{"compound": "NbV4In", "space_group": "F-43m", "method": "r2SCAN meta-GGA", "volume [Å³ per atom]": 15}